Compound; Space group; Case; Theory; Remark; Result
Fe2AlGe; P4/mmm, tetragonal; -; OFR2; -; "density of states within about 0.4 eV of the Fermi level 0.860 states/eV per atom; spin polarisation near the Fermi level -17.67 %; largest spin moment on one atom 0.137 μB; energy of mixing from FeAl and FeGe in the Pm-3m structure -65.64 meV/atom"
MgCd2ZnS4; R3m, rhombohedral; -; MACE-MPA-0 (machine-learned potential); without LO-TO splitting; top optical phonon 354 cm-1
La2Rh3Au; R-3m, rhombohedral; fixed La2Rh3Ni cell; HISS+SOC; -; theoretical band gap 0.00 eV
Mg2LiTlSe4; Cm, monoclinic; -; HSE; -; theoretical smallest direct gap 1.372 eV